First-principles data

We ran HSE06 hybrid DFT on the (110) surface of Hf2CrRh (space group P4/mmm) (9.0 Å film) and found that its work function is 4.00 eV.
We ran DFT (PBEsol) on the (11-20) face of trigonal Mn2Rh3Ge (space group P-3m1, No. 164) (film thickness 6.4 Å) and found that its work function is 4.75 eV.